First-principles data

compound; space group; method; states at the Fermi level [per eV per atom]
tetragonal Sc₂TaPd₉; P4/mmm, No. 123; r2SCAN; 0.15
tetragonal La₂Pt₄SnSi₃; P4̄m2, No. 115; r2SCAN; 0.54